Simulation summary

compound & symmetry & case & measured & method & result \\
\hline
Zr3N4 & C2/m & no spin & Zr3N4 (phase not stated): band gap = 2.2 eV (approximate value) & DFT-r2SCAN & calculated band gap 1.17 eV \\
Hf₅Ge₃(0001) & P6₃/mcm & - & - & DFT-r2SCAN & surface energy γ 1.92 J/m^2 \\
Ti₃CO₂ & Fddd & - & - & DFT-r2SCAN & net spin moment 0.00 μ_B/atom \\
Ge₂ON₂ & Cmc2₁ & - & - & DFT-r2SCAN & density ρ 4.53 g/cm^3; signed distance to the hull of all other phases (positive above) 9 meV/atom; cohesive energy 4.65 eV atom⁻¹ \\
Zr₂Co₃Ge₄(111) & Cmce & - & - & DFT-r2SCAN & surface energy γ 1.55 J/m^2 \\
CoCdIn2 & P42/mnm & (111) surface, no spin & - & RPBE & workfunction 3.99 eV \\
PmCd₂Sn(113) & P4/mmm & - & - & DFT-r2SCAN & surface energy γ 0.81 J/m^2 \\
TlGe₃SbTe₅ & R3m & - & - & DFT-HSE06 & calculated minimum direct band gap 0.74 eV; calculated band gap with SOC 0.27 eV \\